{"formula": "tetragonal MgY₂AlN", "sg": "P4/mmm", "case": "Mg_Y× defect, 40-atom supercell", "xc": "r²SCAN", "density of states within about 0.4 eV of the Fermi level [states/eV per atom]": 0.211}
{"formula": "monoclinic ordered Mg₀.₂Cd₀.₂Zn₀.₆Te", "sg": "Cm", "xc": "r2SCAN-L", "remark": "doubtful: it includes the strain energy of another functional's geometry", "formation energy [eV per atom]": -0.62}
{"formula": "monoclinic Ca₃HfZr₂N₆ (100)", "sg": "C2/m", "case": "14.1 Å slab", "xc": "GGA-PBEsol", "ionization energy [eV]": 3.32}
{"formula": "hexagonal Hf₄GeC₂P", "sg": "P-6m2", "case": "B_C defect, 1 out of 8", "xc": "r²SCAN", "lattice constant a [Å]": 3.378, "lattice constant c [Å]": 12.66, "mean distance from the doped site to its 6 nearest neighbours [Å]": 2.343, "change in volume per atom [%]": 0.805}
{"formula": "monoclinic NbVO₅ (010)", "sg": "P2₁/m", "case": "5.5 Å slab", "xc": "N12", "ionization energy [eV]": 7.22}
{"formula": "rhombohedral Mg₄FeCu₁₅In₄", "sg": "R3m", "xc": "N12", "density of states within about 0.4 eV of the Fermi level [states/eV per atom]": 0.468, "spin polarisation near the Fermi level [%]": -13.44, "largest spin moment on one atom [μB]": 2.291}
{"formula": "cubic Cu₃SbS₄", "sg": "P-43m", "case": "Mg_Cu defect, 1 out of 12", "xc": "vdW-DF2", "density of states within about 0.4 eV of the Fermi level [states/eV per atom]": 0.295}
{"formula": "tetragonal LaCu₂Zn₄ (101)", "sg": "I4/mmm", "case": "4.0 Å slab", "xc": "HSEsol", "calculated band gap [eV]": 0.00}
{"formula": "BaCa₂Mg", "case": "film with its surfaces parallel to the (110) planes, ca. 12 Å thick, in the ordered crystal's own setting, outermost Ca sites occupied by La", "xc": "HSEsol", "calculated band gap [eV]": 0.00}
{"formula": "hexagonal IrCu₃", "sg": "P6₃/mmc", "xc": "r²SCAN", "lattice constant a [Å]": 5.189, "lattice constant c [Å]": 4.204}
{"formula": "monoclinic TiCl₂", "sg": "C2/m", "case": "2D slab, 2-layer", "xc": "HSEsol", "ionization energy [eV]": 5.16}
{"formula": "MgSnSi2O6", "sg": "R3", "case": "sheet, 2 layers", "xc": "PBEsol+D3(BJ)", "remark": "doubtful", "ionization energy [eV]": 3.64}
{"formula": "monoclinic ordered PbSe₀.₆₂₅Te₀.₃₇₅", "sg": "C2/m", "case": "As_Te defect (site 1 of 2), 1 out of 9", "xc": "r2SCAN+rVV10", "substitution energy [eV]": 1.40}
{"formula": "orthorhombic Nb₃Pd (010)", "sg": "Cmmm", "case": "4.4 Å slab", "xc": "CHGNet 0.3.0 (machine-learned potential)", "surface energy [J/m²]": 1.53}
{"formula": "trigonal Tl₂CrF₆ (10-11)", "sg": "P-3m1", "case": "10.4 Å slab", "xc": "HISS", "magnetic moment [μB per atom]": 0.22}
{"formula": "ZrVSe4", "sg": "P21", "case": "(100) surface, 11.1 Å film", "xc": "HSEsol", "magnetic moment [μB per atom]": 0.18}
{"formula": "monoclinic Al₆AsP₅", "sg": "Cm", "case": "Ge_P defect (site 2 of 3), 1 out of 15", "xc": "r²SCAN", "calculated widest gap near the Fermi level [eV]": 1.449, "calculated gap between filled and empty levels [eV]": 0.000}
{"formula": "LuWO4Cl", "sg": "P-1", "case": "neutral Lu vacancy, 42-atom cell", "xc": "mBEEF", "net spin moment of the cell [μB]": 1, "largest spin moment on one atom [μB]": 0.464}
{"formula": "trigonal InAuCuBi", "sg": "P3m1", "xc": "r²SCAN", "lattice constant a [Å]": 4.356, "lattice constant c [Å]": 5.322}
{"formula": "orthorhombic ordered Zn₀.₅Cd₀.₅S₀.₂₅Se₀.₅Te₀.₂₅", "sg": "Amm2", "xc": "PBEsol+D3(BJ)", "remark": "doubtful: it includes the strain energy of another functional's geometry", "formation energy [eV per atom]": -0.48}
{"formula": "tetragonal LaIrRhSb₂ (100)", "sg": "P4/nmm", "case": "6.8 Å slab", "xc": "HSE", "work function [eV]": 4.10}
{"formula": "Cs2KHSe2O8", "sg": "C2/m", "xc": "OFR2", "volume [Å³ per atom]": 17.7}
{"formula": "monoclinic Ta₄TiVO₁₂", "sg": "Cm", "xc": "r²SCAN", "volume [Å³ per atom]": 11.6}
{"formula": "rhombohedral K₅AuBi₂", "sg": "R-3m", "case": "Va_K× defect (next to 6 Bi and 8 K), 32-atom supercell", "xc": "r²SCAN", "mean outward shift of the defect site's first shell of neighbours [Å]": -0.068, "largest shift of a host atom [Å]": 0.210}